Simulation summary

Task: estimate the DFT-r2SCAN result for BaPt3Si (P4mm).
Answer: modulus of elasticity in shear 48 GPa and Young's modulus (Y) 128 GPa

Q: What does r2SCAN+rVV10 give for La5SbTe4 (I4/m)?
A: The modulus of elasticity in shear is 28 GPa and the Young's modulus (Y) is 72 GPa.

Q: What does r2SCAN+rVV10 give for ScGe3Te6 (P-1)?
A: The modulus of elasticity in shear is 14 GPa and the Young's modulus (Y) is 35 GPa.

Q: What does r2SCAN+U give for β-UNiO4?
A: The modulus of elasticity in shear is 63 GPa and the Young's modulus (Y) is 161 GPa.

Task: estimate the r2SCAN+U result for V2CdCeO8 (I-4m2).
Answer: modulus of elasticity in shear 38 GPa and Young's modulus (Y) 103 GPa

Task: estimate the DFT-r2SCAN result for barium disilicate (Pnma).
Answer: modulus of elasticity in shear 36 GPa and Young's modulus (Y) 90 GPa

Task: estimate the DFT-r2SCAN result for Sc2TiPt3 (Immm).
Answer: modulus of elasticity in shear 53 GPa and Young's modulus (Y) 143 GPa

Q: What does DFT-r2SCAN give for GaRhLi2 (F-43m)?
A: The modulus of elasticity in shear is 39 GPa and the Young's modulus (Y) is 102 GPa.

Q: What does DFT-r2SCAN give for MgCu2GeSe4 (I-42m)?
A: The modulus of elasticity in shear is 25 GPa and the Young's modulus (Y) is 66 GPa.

Task: estimate the DFT-r2SCAN result for GaNi7As2 (I4/mmm).
Answer: modulus of elasticity in shear 69 GPa and Young's modulus (Y) 184 GPa

Task: estimate the DFT-r2SCAN result for Pd4Ge (P-1).
Answer: modulus of elasticity in shear 36 GPa and Young's modulus (Y) 101 GPa

Task: estimate the DFT-r2SCAN result for Zr3Ba4O10 (I4/mmm).
Answer: modulus of elasticity in shear 77 GPa and Young's modulus (Y) 195 GPa

Q: What does DFT-r2SCAN give for ScBC (Cmcm)?
A: The modulus of elasticity in shear is 105 GPa and the Young's modulus (Y) is 257 GPa.

Q: What does DFT-r2SCAN give for BiAgPd3 (P21/m)?
A: The modulus of elasticity in shear is 27 GPa and the Young's modulus (Y) is 76 GPa.

Q: What does DFT (LDA) give for LiBi (P4/mmm)?
A: The modulus of elasticity in shear is 12 GPa and the Young's modulus (Y) is 33 GPa.

Task: estimate the DFT-r2SCAN result for Tc4Al11 (P-1).
Answer: modulus of elasticity in shear 89 GPa and Young's modulus (Y) 223 GPa